DFT results

* alpha-Al2O3 (R-3c), C on Al's site next to interstitial H, charge +1, spin 1/2, about C1 symmetry, nucleus: Al with 6 O at 1.82 to 2.22 Å, 3.23 Å from the atom with the most spin: DFT-HSE06 (remark: this charge is never the stable one; the isotropic part lacks core polarization) a$_{iso}$(²⁷Al) 12.4 MHz, ²⁷Al dipolar hyperfine coupling b (A$_{∥}$ = a$_{iso}$ + 2b) 1.27 MHz
* wurtzite aluminum nitride (P6$_{3}$mc), nitrogen–aluminum divacancy (v$_{N}$–v$_{Al}$), charge +3, spin 3/2, about Cs symmetry, nucleus: Al with 4 N at 1.87 to 1.89 Å, 1.89 Å from the atom with the most spin, mean of 2 alike, the higher in isotropic coupling's size of 2 such: DFT-HSE06 (remark: a state with opposed spins is lower; the ground state is unsure; the isotropic part lacks core polarization) a$_{iso}$(²⁷Al) -9.66 MHz, ²⁷Al dipolar hyperfine coupling b (A$_{∥}$ = a$_{iso}$ + 2b) 0.30 MHz